DFT results

the gas-phase protonolysis CpRh(C2H4)2 + HBr → Rh(C$_{2}$H$_{4}$)$_{2}$Br + CpH was studied in transition-state theory with Eckart tunneling on ωB97M-V//ωB97X-D3(BJ) (remark: this method missed its lab check on rates), where its log10 of the reaction efficiency k/k$_{coll}$ at 100 °C in the high-pressure limit equals -16.2, its log10 of the reaction efficiency k/k$_{coll}$ at 200 °C in the high-pressure limit equals -13.7, its log10 of the reaction efficiency k/k$_{coll}$ at 300 °C in the high-pressure limit equals -12.1 and its log10 of the reaction efficiency k/k$_{coll}$ at 400 °C in the high-pressure limit equals -10.9.
Within HSE06 ΔSCF on r2SCAN geometries, an O atom (neighbours Ga at 1.84 Å (which has 4 O), In at 2.12 Å (5 O), In at 2.21 Å (6 O); 2.47 Å from the defect) at an O vacancy (charge 0; the missing O was bonded to 2 In and 2 Ga; nearest metals Ga at 1.7 Å, Ga at 1.8 Å, In at 2.0 Å, In at 2.4 Å and In at 3.5 Å) in amorphous 3:2:1 indium-gallium-zinc oxide (remark: not checked against measurements; a learned potential made the glass; includes a lasting rearrangement of the glass) is found to have an O 1s XPS binding energy shift vs. the mean over O atoms in the defect-free film of 0.44 eV.